r²SCAN+rVV10 gives a neutral vacancy on the Mo sublattice (site 2 of 2) in Mo2VSnS8 (#156) (calculated in a cell of 36 atoms) a density of states within about 0.4 eV of the Fermi level of 0.165 states/eV per atom, a spin polarisation near the Fermi level of -5.50 %, a net spin moment of the cell of 3.052 μB and a largest spin moment on one atom of 1.060 μB.
r²SCAN+rVV10 gives vanadium-site Nb in Ta2V3Co (#166) (1 out of 12) a density of states within about 0.4 eV of the Fermi level of 1.023 states/eV per atom.
TPSS predicts that CsAuTe2Se (#15) (remark: doubtful: it includes the strain energy of another functional's geometry) has an energy of formation of -0.4 eV per atom.
MVS predicts that a neutral vacancy on the Zr sublattice in ordered Hf0.5Zr0.5SeTe (#164) (calculated in a cell of 48 atoms) (remark: doubtful: the cell, or its vacuum, may be too small for this result) has a density of states within about 0.4 eV of the Fermi level of 0.102 states/eV per atom.
MACE-MPA-0+D3(BJ) (machine-learned potential) gives a neutral Mg vacancy (3-fold site) in RbMg4Sb3 (R-3m) (32-atom cell, from the pure elements) a defect formation energy of 2.2 eV.
SevenNet-0 (machine-learned potential) gives Mg4SiGeO8 (Pmc21) a volume of 11 Å³ per atom.
HSE06 hybrid DFT gives neutral Mo on the Sc site in Sc2MoAl3 (#166) (24-atom supercell, referenced to the pure elements) (remark: doubtful: it includes the strain energy of another functional's geometry) a defect formation energy of 1.9 eV.
GAM predicts that Au substituting for Co in hexagonal MnCoGe (P63/mmc) (1 in 12) (remark: doubtful) has a net spin moment of the cell of 50.8 μB.